DFT results

rhombohedral beryllium mercury sulfide (BeHgS2) (R3m) | DFT (PBEsol) | elastic-constant Debye temperature T_D: 273.2 K
orthorhombic intermetallic TiNb3NiCu3 (Pmm2) | SevenNet-0 (machine-learned potential) (remark: doubtful: it relaxed to a cell whose proportions differ from the given one's by over 8%) | elastic-constant Debye temperature T_D: 249.9 K